Rb2NaZnF6 (space group Fm-3m) was studied in GGA-PBEsol, where its arithmetic mean of the Voigt and Reuss shear moduli equals 21.26 GPa, its VRH-averaged elastic modulus E equals 54.76 GPa, its Poisson's ratio (Voigt–Reuss–Hill average) equals 0.288, its aggregate compressional wave velocity V_P equals 4.155 km/s, its transverse sound velocity v_t of the polycrystalline aggregate equals 2.268 km/s and its Debye temperature (elastic) equals 305.4 K.